N12 gives Sc$_{6}$Zn$_{2}$Cd$_{3}$Si (space group #38) (remark: doubtful: it includes the strain energy of another functional's geometry) an energy of mixing from Sc6Zn5Si and Sc6Cd5Si in the Cmmm structure of 18.18 meV/atom.